Calculated properties

binary-encounter-Bethe (BEB) theory on G0W0 levels//ωB97X-D3(BJ) gives gaseous Ir(CO)(NH3) (name: ammine(carbonyl)iridium) (remark: not checked against measurements) an electron-impact total ionization cross section (TICS) at 50 eV of 14.7 Å², an electron-impact total ionization cross section (TICS) at 70 eV of 15.2 Å², an electron-impact total ionization cross section (TICS) at 100 eV of 14.7 Å², an electron-impact total ionization cross section (TICS) at 200 eV of 11.8 Å², an electron-impact total ionization cross section (TICS) at 500 eV of 6.98 Å² and an electron-impact total ionization cross section (TICS) at 1000 eV of 4.25 Å².
binary-encounter-Bethe (BEB) theory on G0W0 levels//ωB97X-D3(BJ) predicts that gaseous GaMe(OH) (name: hydroxo(methyl)gallium) (remark: not checked against measurements) has an electron-impact total ionization cross section (TICS) at 50 eV of 8.09 Å², an electron-impact total ionization cross section (TICS) at 70 eV of 8.64 Å², an electron-impact total ionization cross section (TICS) at 100 eV of 8.54 Å², an electron-impact total ionization cross section (TICS) at 200 eV of 7.09 Å², an electron-impact total ionization cross section (TICS) at 500 eV of 4.46 Å² and an electron-impact total ionization cross section (TICS) at 1000 eV of 2.82 Å².
binary-encounter-Bethe (BEB) theory on G0W0 levels//ωB97X-D3(BJ) predicts that gaseous Mo(CO)4(SMe2) (name: tetracarbonyl(dimethyl sulfide)molybdenum) (remark: not checked against measurements) has an electron-impact total ionization cross section (TICS) at 50 eV of 27.1 Å², an electron-impact total ionization cross section (TICS) at 70 eV of 29.0 Å², an electron-impact total ionization cross section (TICS) at 100 eV of 28.5 Å², an electron-impact total ionization cross section (TICS) at 200 eV of 23.1 Å², an electron-impact total ionization cross section (TICS) at 500 eV of 13.8 Å² and an electron-impact total ionization cross section (TICS) at 1000 eV of 8.46 Å².
binary-encounter-Bethe (BEB) theory on G0W0 levels//ωB97X-D3(BJ) predicts that gaseous GaEt (name: ethylgallium) (remark: not checked against measurements) has an electron-impact total ionization cross section (TICS) at 50 eV of 9.73 Å², an electron-impact total ionization cross section (TICS) at 70 eV of 10.0 Å², an electron-impact total ionization cross section (TICS) at 100 eV of 9.61 Å², an electron-impact total ionization cross section (TICS) at 200 eV of 7.63 Å², an electron-impact total ionization cross section (TICS) at 500 eV of 4.63 Å² and an electron-impact total ionization cross section (TICS) at 1000 eV of 2.89 Å².
binary-encounter-Bethe (BEB) theory on G0W0 levels//ωB97X-D3(BJ) predicts that gaseous In(EtCp)Me (name: (ethylcyclopentadienyl)(methyl)indium) (remark: not checked against measurements) has an electron-impact total ionization cross section (TICS) at 50 eV of 25.7 Å², an electron-impact total ionization cross section (TICS) at 70 eV of 26.8 Å², an electron-impact total ionization cross section (TICS) at 100 eV of 25.8 Å², an electron-impact total ionization cross section (TICS) at 200 eV of 20.3 Å², an electron-impact total ionization cross section (TICS) at 500 eV of 11.9 Å² and an electron-impact total ionization cross section (TICS) at 1000 eV of 7.25 Å².
binary-encounter-Bethe (BEB) theory on G0W0 levels//ωB97X-D3(BJ) predicts that gaseous Al(NEt2)3 (name: tris(diethylamido)aluminium) (remark: not checked against measurements) has an electron-impact total ionization cross section (TICS) at 50 eV of 44.8 Å², an electron-impact total ionization cross section (TICS) at 70 eV of 47.1 Å², an electron-impact total ionization cross section (TICS) at 100 eV of 45.5 Å², an electron-impact total ionization cross section (TICS) at 200 eV of 35.7 Å², an electron-impact total ionization cross section (TICS) at 500 eV of 20.7 Å² and an electron-impact total ionization cross section (TICS) at 1000 eV of 12.5 Å².
binary-encounter-Bethe (BEB) theory on G0W0 levels//ωB97X-D3(BJ) predicts that gaseous GeH2(NMe2) (name: (dimethylamido)dihydridogermanium) (remark: not checked against measurements) has an electron-impact total ionization cross section (TICS) at 50 eV of 12.8 Å², an electron-impact total ionization cross section (TICS) at 70 eV of 13.2 Å², an electron-impact total ionization cross section (TICS) at 100 eV of 12.6 Å², an electron-impact total ionization cross section (TICS) at 200 eV of 9.67 Å², an electron-impact total ionization cross section (TICS) at 500 eV of 5.53 Å² and an electron-impact total ionization cross section (TICS) at 1000 eV of 3.32 Å².
binary-encounter-Bethe (BEB) theory on G0W0 levels//ωB97X-D3(BJ) gives gaseous Rh(MeCp) (name: (methylcyclopentadienyl)rhodium) (remark: not checked against measurements) an electron-impact total ionization cross section (TICS) at 50 eV of 23.2 Å², an electron-impact total ionization cross section (TICS) at 70 eV of 24.1 Å², an electron-impact total ionization cross section (TICS) at 100 eV of 23.2 Å², an electron-impact total ionization cross section (TICS) at 200 eV of 18.3 Å², an electron-impact total ionization cross section (TICS) at 500 eV of 10.7 Å² and an electron-impact total ionization cross section (TICS) at 1000 eV of 6.51 Å².
binary-encounter-Bethe (BEB) theory on G0W0 levels//ωB97X-D3(BJ) predicts that gaseous TiCl(OEt) (name: chloro(ethoxo)titanium) (remark: not checked against measurements) has an electron-impact total ionization cross section (TICS) at 50 eV of 14.4 Å², an electron-impact total ionization cross section (TICS) at 70 eV of 15.2 Å², an electron-impact total ionization cross section (TICS) at 100 eV of 14.9 Å², an electron-impact total ionization cross section (TICS) at 200 eV of 11.9 Å², an electron-impact total ionization cross section (TICS) at 500 eV of 7.09 Å² and an electron-impact total ionization cross section (TICS) at 1000 eV of 4.32 Å².
binary-encounter-Bethe (BEB) theory on G0W0 levels//ωB97X-D3(BJ) predicts that gaseous RhCp(C2Me2)(CO) (name: (2-butyne)(carbonyl)(cyclopentadienyl)rhodium) (remark: not checked against measurements) has an electron-impact total ionization cross section (TICS) at 50 eV of 31.6 Å², an electron-impact total ionization cross section (TICS) at 70 eV of 33.3 Å², an electron-impact total ionization cross section (TICS) at 100 eV of 32.4 Å², an electron-impact total ionization cross section (TICS) at 200 eV of 25.8 Å², an electron-impact total ionization cross section (TICS) at 500 eV of 15.3 Å² and an electron-impact total ionization cross section (TICS) at 1000 eV of 9.27 Å².
binary-encounter-Bethe (BEB) theory on G0W0 levels//ωB97X-D3(BJ) predicts that gaseous Mo(NH2) (name: amidomolybdenum) (remark: not checked against measurements; a structure keeps a stray imaginary mode) has an electron-impact total ionization cross section (TICS) at 50 eV of 10.3 Å², an electron-impact total ionization cross section (TICS) at 70 eV of 10.4 Å², an electron-impact total ionization cross section (TICS) at 100 eV of 9.88 Å², an electron-impact total ionization cross section (TICS) at 200 eV of 7.67 Å², an electron-impact total ionization cross section (TICS) at 500 eV of 4.45 Å² and an electron-impact total ionization cross section (TICS) at 1000 eV of 2.69 Å².